Q: What does DD-PBE0 on HSE06 geometries give for a C–Be defect pair (CO–BeGa) in monoclinic gallium sesquioxide (charge 0, spin 1/2, on the Ga site with 4 O at a mean 1.84 Å and the O site with 3 Ga at a mean 1.87 Å, about C1 symmetry) (remark: this charge is never the stable one)?
A: The N↑ − N↓ summed over all Be atoms is 0.07 electrons, the N↑ − N↓ summed over all C atoms is 0.72 electrons, the N↑ − N↓ summed over all Ga atoms is 0.04 electrons and the N↑ − N↓ summed over all O atoms is 0.16 electrons.